Computed values

Within scalar-relativistic PBE0, a neutral Be atom interacting with a neutral Sr atom in vacuum (lowest state found, impact parameter b = 0, vs. E_cm) (remark: not checked against measurements) is found to have a r_min(E = 1 eV) of 2.337 Å, a r_min(E = 3 eV) of 1.895 Å, a r_min(E = 10 eV) of 1.408 Å, a r_min(E = 30 eV) of 1.090 Å, a r_min(E = 100 eV) of 0.787 Å and a r_min(E = 300 eV) of 0.543 Å. Cu_Ru in a-Ru72B28 (averaged over sites) was studied in r2SCAN meta-GGA (remark: a learned potential made the glass), where its Bader charge of Cu equals 0.15 e, its V_B(Cu) equals 10.2 Å³, its local moment on the Cu atom equals 0.0 Bohr magnetons and its minimum interatomic distance to Cu equals 2.13 Å.